crystal, case, method, remark, result
Σ17 (223)[1-10] symmetric tilt grain boundary in CsCl-type RuAl, -, r²SCAN + Landauer transport, this method missed its lab check on pure metals' clean boundaries, specific resistance 0.899 fΩ m²; mean electron reflection probability 55.4 %; Landauer conductance per area 0.6158 ×10¹⁵ S/m²
Σ3 (110) twist grain boundary in fcc Rh, -, r²SCAN + Landauer transport, this method missed its lab check; may not be converged, specific resistance 0.435 fΩ m²; mean electron reflection probability 50.3 %; Landauer conductance per area 1.155 ×10¹⁵ S/m²
Σ5 (310)[001] symmetric tilt grain boundary in fluorite NiSi2, -, PBEsol + Landauer transport, the same calculation in r2SCAN missed its lab check on pure metals' clean boundaries, specific resistance 3.51 fΩ m²; mean electron reflection probability 66.3 %; Landauer conductance per area 0.1889 ×10¹⁵ S/m²
the Σ87 (11 -7 2)[11-2] symmetric tilt grain boundary in bcc Ta, -, r²SCAN + Landauer transport, this method missed its lab check; may depend on the cell's size, specific resistance 0.760 fΩ m²; mean electron reflection probability 56.8 %; Landauer conductance per area 0.7471 ×10¹⁵ S/m²
symmetric tilt grain boundary (112)[1-10] of C11b-type MoSi2, -, r²SCAN + Landauer transport, "this method missed its lab check on pure metals' clean boundaries; sensitive to the cell, as the crystal has few channels; may not be converged", specific resistance 14.8 fΩ m²; mean electron reflection probability 65.8 %; Landauer conductance per area 0.04455 ×10¹⁵ S/m²
the bcc Mo(110) / B32 LiAl(110) junction, "listed from the bottom up, matched at 4:1 surface cells, strained by up to 0.3%, close-packed rows parallel", r²SCAN + Landauer transport, "this method missed its lab check on sharp joins of pure metals; an idealized interface; sensitive to the cell, as the crystal has few channels", specific resistance 14.8 fΩ m²; mean electron reflection probability (incident from the lower Mo) 95.2 %; mean electron reflection probability (incident from the upper LiAl) 70.1 %; Landauer conductance per area 0.05576 ×10¹⁵ S/m²
Σ83 (119)[1-10] symmetric tilt grain boundary in rock-salt TiN, -, LAK + Landauer transport, the same calculation in r2SCAN missed its lab check on pure metals' clean boundaries, specific resistance 1.70 fΩ m²; mean electron reflection probability 66.2 %; Landauer conductance per area 0.3890 ×10¹⁵ S/m²
bcc Mo(110) / bcc W(110) junction, "listed from the bottom up, strained by up to 0.3%, close-packed rows parallel", LAK + Landauer transport, the same calculation in r2SCAN missed its lab check; an idealized interface, specific resistance 0.387 fΩ m²; mean electron reflection probability (incident from the lower Mo) 41.5 %; mean electron reflection probability (incident from the upper W) 8.53 %; Landauer conductance per area 0.6462 ×10¹⁵ S/m²
the complex stacking fault on (1 1 1) with displacement vector 1/6[1 1 -2] in L12 Al3Sc, -, PBEsol + Landauer transport, the same calculation in r2SCAN missed its lab check on pure metals' clean boundaries, specific resistance 0.954 fΩ m²; mean electron reflection probability 34.3 %; Landauer conductance per area 0.3592 ×10¹⁵ S/m²
Σ11 (110) twist grain boundary in bcc Mo, -, PBEsol + Landauer transport, the same calculation in r2SCAN missed its lab check, specific resistance 0.976 fΩ m²; mean electron reflection probability 53.9 %; Landauer conductance per area 0.5522 ×10¹⁵ S/m²
Σ17 (334)[1-10] symmetric tilt grain boundary in CsCl-type IrAl, -, LAK + Landauer transport, the same calculation in r2SCAN missed its lab check on pure metals' clean boundaries; may not be converged, specific resistance 11.0 fΩ m²; mean electron reflection probability 75.6 %; Landauer conductance per area 0.06881 ×10¹⁵ S/m²
Σ39 (752)[-111] symmetric tilt grain boundary in fcc Cu, -, r²SCAN + Landauer transport, this method missed its lab check, specific resistance 0.147 fΩ m²; mean electron reflection probability 14.4 %; Landauer conductance per area 0.9849 ×10¹⁵ S/m²
Σ5 (110)/(7-10)[001] asymmetric tilt grain boundary in fcc Ir, -, LAK + Landauer transport, the same calculation in r2SCAN missed its lab check, specific resistance 0.717 fΩ m²; mean electron reflection probability (incident from the (110) grain) 58.6 %; mean electron reflection probability (incident from the (7-10) grain) 59.0 %; Landauer conductance per area 0.8201 ×10¹⁵ S/m²
the fcc Rh(111) / 7 atomic planes of hcp Ti(0001) / fcc Rh(111) junction, "listed from the bottom up, matched at 16:13:16 surface cells, strained by up to 1%, each crystal's close-packed rows turned from the last one's by 14° then 14°, the two leads twinned", LAK + Landauer transport, the same calculation in r2SCAN missed its lab check on sharp joins of pure metals; an idealized interface, specific resistance 4.06 fΩ m²; mean electron reflection probability 90.1 %; Landauer conductance per area 0.2218 ×10¹⁵ S/m²
bcc Mo(110) / one sheet of graphene / hcp Ru(0001) junction, "listed from the bottom up, matched at 17:24:18 surface cells, strained by up to 2.6%, each crystal's close-packed rows turned from the last one's by 5° then 29°, taking the sheet's zigzag rows", LAK + Landauer transport, the same calculation in r2SCAN missed its lab check on sharp joins of pure metals; an idealized interface; a layer is distorted or partly rebuilt, specific resistance 3.14 fΩ m²; mean electron reflection probability (incident from the lower Mo) 77.0 %; mean electron reflection probability (incident from the upper Ru) 84.7 %; Landauer conductance per area 0.2575 ×10¹⁵ S/m²
1/2[1 -1 1](3 1 0) APB in ScAl (CsCl structure), -, PBEsol + Landauer transport, "the same calculation in r2SCAN missed its lab check on pure metals' clean boundaries; without spin, though a magnetic state lies lower", specific resistance 2.85 fΩ m²; mean electron reflection probability 51.9 %; Landauer conductance per area 0.1822 ×10¹⁵ S/m²
the Σ25 (534)[11-2] symmetric tilt grain boundary in bcc W, -, PBEsol + Landauer transport, the same calculation in r2SCAN missed its lab check, specific resistance 1.19 fΩ m²; mean electron reflection probability 52.4 %; Landauer conductance per area 0.4394 ×10¹⁵ S/m²
the (332)[1-10] symmetric tilt grain boundary in C11b WSi2, -, PBEsol + Landauer transport, "the same calculation in r2SCAN missed its lab check on pure metals' clean boundaries; sensitive to the cell, as the crystal has few channels", specific resistance 28.6 fΩ m²; mean electron reflection probability 80.4 %; Landauer conductance per area 0.02813 ×10¹⁵ S/m²
interface of fcc Cu(111) with overlying CsCl-type NiAl(110), "listed from the bottom up, matched at 20:9 surface cells, strained by up to 2%, each crystal's close-packed rows turned from the last one's by 14°", r²SCAN + Landauer transport, this method missed its lab check on sharp joins of pure metals; an idealized interface, specific resistance 0.364 fΩ m²; mean electron reflection probability (incident from the lower Cu) 31.4 %; mean electron reflection probability (incident from the upper NiAl) 24.5 %; Landauer conductance per area 0.7671 ×10¹⁵ S/m²
contact between hcp Ru(0001) (bottom) and fcc Rh(111) (top), "mean of 3 small samples, listed from the bottom up, strained by up to 0.3%, close-packed rows parallel, with about 50% of the atoms exchanged at random between the two interfacial planes", r²SCAN + Landauer transport, "this method missed its lab check on sharp joins of pure metals; the mixing is imposed, and needn't be stable; it has moments that may be an artifact", specific resistance 0.319 fΩ m²
Ti substituting for Si at the asymmetric 82° grain boundary (-1 3 -2)/(-1 0 1) in C54 TiSi2, "lowest arrangement found, 9.93 antisite atoms per nm², with a the shortest axis and c the longest", PBEsol + Landauer transport, the same calculation in r2SCAN missed its lab check on pure metals' clean boundaries; a lower structure may exist; may depend on the cell's size, specific resistance 3.35 fΩ m²; mean electron reflection probability (incident from the (-1 3 -2) grain) 67.7 %; mean electron reflection probability (incident from the (-1 0 1) grain) 68.5 %; Landauer conductance per area 0.2031 ×10¹⁵ S/m²
1/2[1 -1 1](3 1 0) APB in RhAl (CsCl structure), -, LAK + Landauer transport, the same calculation in r2SCAN missed its lab check on pure metals' clean boundaries, specific resistance 1.56 fΩ m²; mean electron reflection probability 40.6 %; Landauer conductance per area 0.2595 ×10¹⁵ S/m²
the Σ3 (331)/(5 5 11)[1-10] asymmetric tilt grain boundary in fcc Al, -, PBEsol + Landauer transport, the same calculation in r2SCAN missed its lab check, specific resistance 0.208 fΩ m²; mean electron reflection probability (incident from the (331) grain) 22.3 %; mean electron reflection probability (incident from the (5 5 11) grain) 24.7 %; Landauer conductance per area 1.129 ×10¹⁵ S/m²
Σ27 (115)[1-10] symmetric tilt grain boundary in fluorite CoSi2, -, PBEsol + Landauer transport, the same calculation in r2SCAN missed its lab check on pure metals' clean boundaries, specific resistance 1.32 fΩ m²; mean electron reflection probability 51.5 %; Landauer conductance per area 0.3900 ×10¹⁵ S/m²